[r²SCAN] triclinic LaYO4 (P1, no. 1), +3% (010) biaxial strain (remark: without LO-TO splitting): highest-frequency Γ mode without LO–TO splitting = 843 cm-1
[PET-OMAD-S (machine-learned potential)] cubic Sc3CPb (Pm-3m, no. 221): mean atomic volume = 18.3 Å3/atom